With PBEsol+D3, we obtain for Sn2Ge2S7Se in P3m1 (remark: doubtful: it includes the strain energy of another functional's geometry) an energy of mixing from Sn4S7Se and Ge4S7Se in the P3m1 structure of 37.19 meV/atom.